Calculated properties

formula	space group	system	functional	remark	surface energy [J/m²]
FeB-type titanium monosilicide (100)	Pnma	6.5 Å film	r²SCAN	-	2.43
gallium mononitride (101̄0)	-	5.5 Å film	Tersoff (force field)	-	1.88
ordered ZnS₀.₅Se₀.₅ (112̄0)	P3m1	5.8 Å film	LDA	-	0.58
ScCuSi	P-62m	(10-10) surface, 5.5 Å film	r²SCAN	doubtful: it includes the strain energy of another functional's geometry	1.97
MgAg₂Al (110)	Fm3̄m	6.9 Å film	PBEsol	doubtful: it includes the strain energy of another functional's geometry	1.01
Hg₃O₂Cl₂ (010)	P2₁/c	10.6 Å film	PBE	doubtful: the cells may differ in a second way, such as a distortion that only some of them made, so their differences needn't come from the stated change	-0.02
ScTaC₂ (112̄0)	R3̄m	9.5 Å film	PET-OMAD-S (machine-learned potential)	-	3.30
Ag₂Cd (110)	Immm	9.8 Å film	PBE	-	0.63
ditantalum pentoxide (010)	Pmmn	19.7 Å film	revTPSS	doubtful: it includes the strain energy of another functional's geometry	0.74
MnP-type vanadium(II) sulfide (001)	-	11.4 Å film	PET-OMat-S (machine-learned potential)	-	0.92
calcium dichloride (111)	Fm3̄m	7.6 Å film	r²SCAN	-	0.21
orthorhombic strontium hafnium oxide (001)	Pnma	11.5 Å film	PBE	doubtful: it includes the strain energy of another functional's geometry	1.24
YScInN₃ (010)	Imm2	7.0 Å film	optB88-vdW	doubtful: it includes the strain energy of another functional's geometry	1.17
calcium subnitride (112̄0)	R3̄m	5.3 Å film	CHGNet 0.3.0 (machine-learned potential)	-	0.60
C54 titanium disilicide (001)	-	6.4 Å film	MS2	doubtful: it includes the strain energy of another functional's geometry	2.15
Ni₂Cu₃ (001)	C2/m	4.0 Å film	PBE	-	2.29
ordered Sn₀.₅Ge₀.₅ (101̄0)	P6₃/mmc	17.8 Å film	PW91	doubtful: it includes the strain energy of another functional's geometry	0.35
Ti₂CoAuGe₂ (100)	Pmn2₁	5.7 Å film	MACE-MPA-0 (machine-learned potential)	-	1.61
ferroelectric sodium nitrite (100)	-	5.3 Å film	PBE+D2	doubtful: it includes the strain energy of another functional's geometry	0.32
PdNiGeSi (010)	Pmn2₁	17.2 Å film	r²SCAN	doubtful: it includes the strain energy of another functional's geometry	1.44
TiPtSi (010)	Pnma	7.6 Å film	optB88-vdW	doubtful: it includes the strain energy of another functional's geometry	2.44
pyrite-type rhodium diselenide (001)	-	12.2 Å film	PET-OMAD-S (machine-learned potential)	-	0.49
ordered W₀.₅Mo₀.₅Si₂ (010)	Cmmm	7.8 Å film	r²SCAN+rVV10	doubtful: it includes the strain energy of another functional's geometry	2.80
NaCuSe (100)	P4/nmm	8.1 Å film	PBE+D4	doubtful: it includes the strain energy of another functional's geometry	0.56
ZnIn2	I4/mcm	(101) surface, 8.7 Å film	PET-OMat-S (machine-learned potential)	-	0.39
Mn₂CoAu (110)	P4/mmm	8.4 Å film	SevenNet-0 (machine-learned potential)	not the ground state	1.08
GaAl₂As₃ (100)	Imm2	8.0 Å film	PBE	doubtful: it includes the strain energy of another functional's geometry	0.65
hexagonal Y2O2S	P-3m1	(11-20) surface, 3.8 Å film	PBEsol	-	1.16
wurtzite mercury(II) telluride (101̄0)	P6₃mc	12.0 Å film	r²SCAN+D4	doubtful: it includes the strain energy of another functional's geometry	0.20
ordered GaP₀.₂₅As₀.₂₅Sb₀.₅ (010)	Cm	8.3 Å film	rSCAN	doubtful: it includes the strain energy of another functional's geometry	0.59
chalcopyrite AgInSe2	I-42d	(110) surface, 6.4 Å film	PBE	doubtful: it includes the strain energy of another functional's geometry	0.27
alpha-bismuth sesquioxide (010)	P2₁/c	12.1 Å film	MACE-MPA-0 (machine-learned potential)	-	0.31